Simulation summary

optB88-vdW run on LiTaTe2 (P6_3/mmc, #194) finished: E_f = -0.57 eV/atom